DFT results

Q: What does DFT-HSE06 give for tetragonal ordered Mg0.5Cd0.5S (I-42d)?
A: The calculated smallest direct band-gap energy E_g,dir is 3.22 eV, the calculated E_g (with SOC) is 3.20 eV, the mass density is 3.48 g/cm3 and the ΔE vs. competing phases is 12 meV per atom.

Task: estimate the r²SCAN+rVV10 result for rhombohedral CoSn6IrF6 (R-3).
Answer: calculated band gap E_g 1.12 eV

Task: estimate the DFT-r2SCAN result for monoclinic TaO(AsO4) (C2).
Answer: ε_inf 4.11, lowest zone-centre optical mode frequency 78 cm^-1, maximum phonon frequency ω_max at Γ (with NAC) 1013 cm^-1 and mean polar phonon frequency 226 cm^-1

Task: estimate the DFT-HSE06 result for cubic InN (Pm-3n).
Answer: calculated band gap E_g 0.95 eV
Experimentally, InN (wurtzite, P63mc) has a band gap of 0.7 eV (298 K, approximate).

Q: What does strained cells' levels (r²SCAN, without spin-orbit coupling) give for trigonal Cu2ZnTiTe4 (P31) (temperature: 900, bands: hse06, carriers: holes, doping: 19)?
A: The hole deformation potential is 1.2 eV.

Q: What does DFT-HSE06 give for sinoite (Si2ON2) (temperature: 300)?
A: The HSE06 BTE lattice thermal conductivity κ_L in the best-conducting direction at room temperature is 98.92 W/mK, the isotopically pure mean κ_L at room temperature (HSE06, BTE) is 90.63 W/mK, the Γ_4ph/Γ_total of heat-carrying modes (300 K, BTE, HSE06) is 5.9 %, the MFP below which phonons contribute 50% of κ_lat at room temperature (HSE06, BTE) is 216.0 nm, the 300 K lattice thermal conductivity (LTC) along a from the Peierls–Boltzmann equation using HSE06 is 73.00 W/mK and the lattice thermal conductivity κ_b at room temperature from HSE06 BTE calculations is 95.72 W/mK.

Task: estimate the DFT-r2SCAN result for Pt3B2 (R-3c).
Answer: V/N 12.3 Å^3/atom

Q: What does Boltzmann equation in r²SCAN give for MnSiN2 (I-42d) (temperature: 300) (remark: without scattering by spins)?
A: The average κ_L at room temperature (BTE, r2SCAN) is 58.22 W/mK, the minimum over directions of the r2SCAN lattice thermal conductivity (LTC) at room temperature is 56.0 W/mK and the anisotropy factor κ_lat(max)/κ_lat(min) at room temperature from the BTE with the r2SCAN meta-GGA is 1.12.

Task: estimate the DFT-HSE06 result for monoclinic BaTh2O5 (P21/c) (spin polarization neglected).
Answer: calculated band gap E_g 5.02 eV

Q: What does r²SCAN+U give for CaMo2O4 (Fd-3m)?
A: The maximum atomic magnetic moment μ_max is 1.77 μB, the magnetization is 0.00 T and the FM stabilisation energy against the most favourable competing order is -81 meV per magnetic atom.

Q: What does DFT-r2SCAN give for orthorhombic Tl2RuO4 (Pnma)?
A: The K_0 is 24 GPa.

Q: What does r²SCAN+U give for orthorhombic CuPd3O6 (Cmmm)?
A: The V/N is 10.9 Å^3/atom.

Q: What does DFT-r2SCAN give for cubic AcPb3 (Pm-3m)?
A: The elastic shear modulus is 17 GPa and the elastic modulus (E) is 47 GPa.

Task: estimate the r²SCAN with the coupling to phonons result for hexagonal Ti2VC3 (P63/mmc) (spin-orbit: if heavy).
Answer: Sommerfeld coefficient γ (r2SCAN, SOC-corrected where applicable) 17.25 mJ/(mol K²)

Q: What does Boltzmann equation in PET-OMat, on a structure that the potential relaxed and DFT didn't give for orthorhombic NiPt3O4 (Fmmm) (temperature: 300)?
A: The relative weight of the Wigner coherence term in κ_lat at room temperature (BTE with an ML interatomic potential) is 0.21 %, the fractional four-phonon scattering rate Γ_4/Γ_tot of heat-carrying phonons at room temperature from the Boltzmann transport equation (BTE) using an ML interatomic potential is 13.3 %, the phonon mean free path at which the normalized cumulative κ_L reaches 0.5 (BTE with an MLFF, T = 300 K) is 150.3 nm, the aa component of the lattice thermal conductivity tensor at room temperature (phonon Boltzmann equation, ML interatomic potential) is 42.39 W/mK, the lattice thermal conductivity κ_b at room temperature from BTE calculations with an ML potential is 78.21 W/mK and the c-axis κ_lat at room temperature from Boltzmann transport with a machine-learned force field is 51.03 W/mK.

Task: estimate the r²SCAN+U result for tetragonal V2O2ClF (I4/m).
Answer: mass density 3.68 g/cm3